| formula | method | remark | upper bound on log10(k∞/s⁻¹) at 200 °C | upper bound on log10(k∞/s⁻¹) at 300 °C | upper bound on log10(k∞/s⁻¹) at 400 °C |
|---|---|---|---|---|---|
| gas-phase reaction [Y(SH)3]2 → 2 Y(SH)3 | a collision-limit estimate on r2SCAN-D4//PBE0-D3(BJ) | not checked against measurements | -8.5 | -3.5 | 0.0 |